Calculated properties

Formula & Symmetry & Case & Functional & Ir Mössbauer ΔE$_Q$ [mm/s] & Principal EFG component V$_{zz}$ at the Ir site [×10²¹ V/m²] & EFG asymmetry parameter η at the Ir site \\
\hline
Ir$_3$Sc$_2$Si & P6$_3$/mmc & 193Ir Mössbauer resonance & r²SCAN & -4.45 & -26.3 & 0.79 \\
Ba2IrGa6 & P-3m1 & 193Ir Mössbauer spectrum & r²SCAN & 0.47 & 3.07 & 0.00 \\